DFT results

* α-Al₂O₃ in R3̄c, no. 167, F_O–Hf_Al center, spin-1/2 center with charge +1 and roughly C1 symmetry: HSE06 total spin population on the Al atoms 0.15 electrons, total spin population on the F atoms 0.10 electrons, total spin population on the Hf atoms 0.54 electrons, total spin population on the O atoms 0.22 electrons
* wurtzite AlN in P63mc, Ge on Al's site next to O on N's site, charge -1, spin 1/2, about C1 symmetry: DD-PBE0 on HSE06 geometries (remark: this charge is never the stable one) total spin population on the Al atoms 0.30 electrons, total spin population on the Ge atoms 0.34 electrons, total spin population on the N atoms 0.33 electrons, total spin population on the O atoms 0.02 electrons